With r2SCAN+rVV10, we obtain for Co₂Al₃ (R3̄m, #166) (remark: doubtful: it includes the strain energy of another functional's geometry) an enthalpy of formation of -0.15 eV/atom. With DFT (PBEsol), we obtain for V₄Ni₃ (P6/mmm, #191) an average DOS within approximately ±0.4 eV of the Fermi level of 1.105 states/eV per atom. Calculations on SrCaZn2Si2 (P-3m1) with HISS yield a calculated band gap of 0.00 eV. With DFT (PBEsol), we obtain for a (100)-oriented In₂AlSb₃ surface (Pmmn, #59) (5.0 Å thick layer) a surface energy σ of 0.36 J m-2. With HISS, we obtain for a (100)-oriented SrAu₄ZnIn surface (I4̄m2, #119) (10.6 Å thick layer) a calculated band gap of 0.00 eV. With DFT (PBEsol), we obtain for HfTiAuCu (P4mm, #99) a bulk modulus K of 152 GPa. Calculations on bismuth incorporated on the tin sublattice (site 2 of 2) in MgSn₃ (I4/mmm, #139) (1 in every 24 substituted) with HSEsol yield an average DOS within approximately ±0.4 eV of the Fermi level of 0.441 states/eV per atom. With r2SCAN+SOC, we obtain for Ge substituting for Si (site 1 of 6) in PtSi3As2 (P1) (1 in 18) (remark: doubtful: it includes the strain energy of another functional's geometry) a substitution energy of 0.24 eV. Calculations on Cs₂Rb₂AgAu₃S₂Se₂ (P1, #1) with DFT (PBEsol) (remark: doubtful: it relaxed to a cell whose proportions differ from the given one's by over 8%) yield a hole effective mass mh* harmonically averaged over directions of 0.387 m_0 and an enthalpy of mixing ΔH_mix from the Amm2 end members CsRbAg₂SSe and CsRbAu₂SSe of -4.250 meV/atom. Calculations on a (110)-oriented Ba₄P₂O surface (Cmce, #64) (6.5 Å thick layer) with HSE06 hybrid DFT yield a surface energy σ of 0.45 J m-2. Calculations on the (11-20) surface of CdHgTe2 (P3m1) (4.6 Å film) with HSE03 yield a calculated band gap of 2.42 eV. With SOGGA, we obtain for Hf₃MnPd₂ (P4mm, #99) a total magnetic moment per atom of 0.52 μB per atom. With HSE06 hybrid DFT, we obtain for Pb₂Hf₅ZrO₁₄ (Pm, #6) (remark: doubtful: it includes the strain energy of another functional's geometry) an enthalpy of mixing ΔH_mix from the P21/m end members PbZr₃O₇ and PbHf₃O₇ of -0.429 meV/atom. Calculations on the (010) surface of Pb5SSe2Te2 (Imm2) (9.3 Å film) with r2SCAN meta-GGA yield an ionisation energy of 4.58 eV. Calculations on Nb₅V₃C₃N₅ (P3m1, #156) with DFT-LDA (remark: doubtful: it includes the strain energy of another functional's geometry) yield an enthalpy of formation of -1.02 eV/atom. Calculations on yttrium incorporated on the europium sublattice in EuMg₂Sb₂ (P3̄m1, #164) (1 in every 6 substituted) with r2SCAN meta-GGA yield a substitution energy of 0.94 eV. Calculations on Ag substituting for Cu in CuNO3 (R-3c) (1 in 8) with MS1 yield a median energy of optical excitations of 1.502 eV. With r2SCAN0, we obtain for ZrSeH₂ (R3m, #160) a calculated band gap of 1.59 eV. Calculations on the (100) surface of CuNiO2 (C2/m) (9.7 Å film) with HSE06 hybrid DFT (remark: doubtful: this k-mesh is coarse for a metal) yield an ionisation energy of 5.96 eV. Calculations on Fe3RuP4 (C2) with PBEsol+DMFT yield a maximum dynamically screened moment of a d shell in the paramagnetic state of 0.278 μB, a maximum equal-time d-shell moment of 1.701 μB and a m*/m_band of 1.368. Calculations on a sheet of V3S2 (I4/mmm) (1 layer) with rVV10 yield an enthalpy of formation of -0.69 eV/atom. Calculations on MnAl₂Ga (P4₂/mnm, #136) with DFT-LDA yield an average DOS within approximately ±0.4 eV of the Fermi level of 0.543 states/eV per atom, a near-EF spin polarization of 11.85 % and a max. atomic spin moment ms of 0.567 μB. Calculations on indium incorporated on the mercury sublattice in Rb₂NaHgF₆ (Fm3̄m, #225) (1 in every 4 substituted) with DFT (PBEsol) yield a substitution energy of -6.00 eV. With HSE06 hybrid DFT, we obtain for Cd₃S₂Se (P6₃mc, #186) a calculated band gap of 1.79 eV.